Crystal & Space group & Case & Method & Theoretical E_g [eV] \\
\hline
C14H24N2NiO15P4 & C2/c & +2% biaxial strain in the (001) plane & rVV10 & 2.1 \\
AuIn4La12Pd & P-62m & -2.25% biaxial strain in the (0001) plane, other dimensions held & r²SCAN & 0.0 \\
Co2WZn & P4/mmm & -0.8% biaxial strain in the (001) plane & LAK & 0.0 \\
La2Ti2HfZrPt4 & C222 & - & HSE & 0.0 \\